Calculated properties

AlSnGaNi2 in P2/m, #10 was studied in hybrid DFT (HSE06), where its density of states N(E) averaged over approximately EF ± 0.4 eV equals 0.183 states/eV per atom. Within rev-vdW-DF2, AgP2VS6 in P2/c, #13 is found to have a density of states N(E) averaged over approximately EF ± 0.4 eV of 0.293 states/eV per atom, a spin polarisation of the electronic states near the Fermi level of 33.00 % and a largest local magnetic moment (spin contribution) of 1.584 μB. In3Sr7O2 in Cmmm, #65 was studied in DFT-PBEsol, where its density of states N(E) averaged over approximately EF ± 0.4 eV equals 0.478 states/eV per atom. Within DFT (LDA), TiWSSe3 in C2/m, #12 is found to have a density of states N(E) averaged over approximately EF ± 0.4 eV of 0.606 states/eV per atom. Nb5Ge3 in I4/mcm (+1% biaxial strain in the (100) plane, other dimensions held) was studied in hybrid DFT (HSE06), where its density of states N(E) averaged over approximately EF ± 0.4 eV equals 0.354 states/eV per atom, its strain energy equals 4.909 meV/atom and its direction-averaged in-plane stress σip (positive for tension) equals 4.623 GPa. Within DFT (r2SCAN), RuTaSc in Pmmm, #47 is found to have a density of states N(E) averaged over approximately EF ± 0.4 eV of 0.706 states/eV per atom. Cu5MoNb6 in Immm, #71 was studied in DFT (r2SCAN), where its density of states N(E) averaged over approximately EF ± 0.4 eV equals 0.714 states/eV per atom. Within DFT (LDA), Fe3CrLi4O8 in P2/m, #10 (-0.8% equibiaxial strain in (001)) is found to have a density of states N(E) averaged over approximately EF ± 0.4 eV of 0.777 states/eV per atom, a spin polarisation of the electronic states near the Fermi level of 7.06 % and a largest local magnetic moment (spin contribution) of 3.556 μB. Within DFT-PBEsol, Au5AgCo in R3m, #160 (without spin polarization) is found to have a density of states N(E) averaged over approximately EF ± 0.4 eV of 0.869 states/eV per atom and a ΔE vs. the FM-initialized calculation of 350.7 meV per Co atom. Within DFT-PBEsol, Sn3In3Ni4 in P2/c, #13 is found to have a density of states N(E) averaged over approximately EF ± 0.4 eV of 0.411 states/eV per atom. Mo2VZrN4 in P-1, #2 was studied in DFT-PBEsol (remark: doubtful: the cells may differ in a second way, such as a distortion that only some of them made, so their differences needn't come from the stated change), where its density of states N(E) averaged over approximately EF ± 0.4 eV equals 0.402 states/eV per atom and its E − E(P2/m order, 44% unlike pairs) equals -12.55 meV/atom. AuAgPt3 in P1, #1 was studied in DFT (r2SCAN), where its density of states N(E) averaged over approximately EF ± 0.4 eV equals 0.835 states/eV per atom and its ΔE vs. Cm order equals -0.673 meV/atom. Mg4Mn4WCr3Mo4 in P-43m, #215 was studied in AM05 (remark: doubtful), where its density of states N(E) averaged over approximately EF ± 0.4 eV equals 0.742 states/eV per atom, its spin polarisation of the electronic states near the Fermi level equals -40.22 % and its largest local magnetic moment (spin contribution) equals 2.002 μB. NaInO in Pmmm, #47 (at p = 2.5 GPa) was studied in DFT (r2SCAN), where its density of states N(E) averaged over approximately EF ± 0.4 eV equals 0.201 states/eV per atom. Within DFT-PBEsol, ordered Ga2.5Al0.5NSb2 in C2, #5 is found to have a density of states N(E) averaged over approximately EF ± 0.4 eV of 0.178 states/eV per atom. Bi3Ba6N2 in I4/mmm, #139 (ε_[110] = +1%, uniaxial) was studied in HISS (remark: doubtful: it relaxed to a cell whose proportions differ from the given one's by over 8%), where its density of states N(E) averaged over approximately EF ± 0.4 eV equals 0.470 states/eV per atom, its strain energy equals 0.466 meV/atom and its uniaxial stress (+ tensile, − compressive) equals 0.454 GPa. Sn2CdS3 in I4/mmm, #139 (ordered I4/mmm structure) was studied in hybrid DFT (HSE06), where its density of states N(E) averaged over approximately EF ± 0.4 eV equals 0.039 states/eV per atom. Within DFT-PBEsol, Pd5S5O3 in Cm, #8 (with the lattice vectors of Ni5S5O3) is found to have a density of states N(E) averaged over approximately EF ± 0.4 eV of 0.364 states/eV per atom. Within MN15-L, VSi2C3 in Cmc21 (Cmc21 order with 44% unlike pairs) is found to have a density of states N(E) averaged over approximately EF ± 0.4 eV of 0.236 states/eV per atom, a spin polarisation of the electronic states near the Fermi level of 99.81 % and a largest local magnetic moment (spin contribution) of 1.057 μB. Within HISS, Pt4RhCuTi6 in Cmmm, #65 is found to have a density of states N(E) averaged over approximately EF ± 0.4 eV of 0.688 states/eV per atom. Within DFT-PBEsol, Mn6SSe4Te in P3m1, #156 is found to have a density of states N(E) averaged over approximately EF ± 0.4 eV of 0.625 states/eV per atom, a spin polarisation of the electronic states near the Fermi level of -68.45 % and a largest local magnetic moment (spin contribution) of 4.339 μB. Within DFT-PBEsol, BiAl4As2 in P1, #1 is found to have a density of states N(E) averaged over approximately EF ± 0.4 eV of 0.246 states/eV per atom. Pd12MnHf3 in P4/mmm, #123 ([001]–[110] shear strain: +1.5%) was studied in DFT (r2SCAN), where its density of states N(E) averaged over approximately EF ± 0.4 eV equals 0.320 states/eV per atom, its spin polarisation of the electronic states near the Fermi level equals 4.69 %, its strain energy equals 1.149 meV/atom and its shear component of the stress tensor equals 1.577 GPa. Within BEEF-vdW, ordered Hf0.75Ti0.25TaSi in Amm2, #38 (uniaxial [010] strain of -3%, laterally clamped) is found to have a density of states N(E) averaged over approximately EF ± 0.4 eV of 0.497 states/eV per atom, a strain energy of 19.70 meV/atom and a uniaxial stress (+ tensile, − compressive) of -12.29 GPa.